| Crystal | Space group | System | Theory | Remark | Result |
|---|---|---|---|---|---|
| gas-phase ligand-exchange reaction Rh(CH₂CHCH₂)(CO)₂ + BH₃ → RhH(CO)₂ + BH₂CH₂CHCH₂ | - | - | ωB97X-D3(BJ) | - | relative entropy ΔS of the singlet TS in step 1 of 2 at 298 K and 1 bar (separated reactants as zero) -140.4 J/(mol K); zero-point vibrational energy (ZPVE) of the transition state relative to the separated reactants for singlet step 1 of 2 7.4 kJ mol⁻¹ |
| Pd₂Be | No. 139 | (110) top surface, current in that plane and perpendicular to [1-10], single crystal with fully diffuse surfaces | r2SCAN + a Boltzmann size-effect model | not checked against measurements; its bulk resistivity comes from a calculation that missed its lab check | resistivity at 295 K for a film thickness of 5 nm 12.7 μΩ cm; resistivity at 295 K for a film thickness of 10 nm 9.25 μΩ cm; resistivity at 295 K for a film thickness of 20 nm 7.16 μΩ cm |
| bare Si(100)-p(2×2) surface with asymmetric dimers | - | one impact of a neutral 75 eV Ar atom, incident along the normal, aimed at a point 0.1 Å from the highest Si atom, on a line that passes 0.10 Å from Si at the top and 1.82 Å from Si 1.4 Å below the top, slab at 0 K | r2SCAN+rVV10 on r2SCAN geometries | not checked against measurements; one trajectory, not a mean | post-impact energy of the relaxed slab and all species leaving it, kinetic energy excluded, with respect to the original slab and the isolated projectile 8.80 eV |
| amorphous In-Zn-O with In:Zn = 2:1 | - | Zn atom (neighbours O at 1.87, 1.94 and 2.00 Å; nearest metal In at 2.96 Å; 2.36 Å from the defect) at an O vacancy holding one H (charge 0; as H on metal; the missing O was bonded to 3 In; nearest metals In at 1.7 Å, Zn at 2.4 Å, In at 2.5 Å, Zn at 2.5 Å and Zn at 3.2 Å) | LAK on r2SCAN geometries | a learned potential made the glass; the structure isn't a minimum in HSE06; it may ionize in a larger cell; this form is never the stable one in HSE06 | integrated s spin density within the atom's PAW sphere -0.004 electrons; p contribution to the atom's net spin in its projector augmented-wave (PAW) sphere 0.009 electrons; d component of the site-projected spin magnetisation (PAW sphere) 0.019 electrons |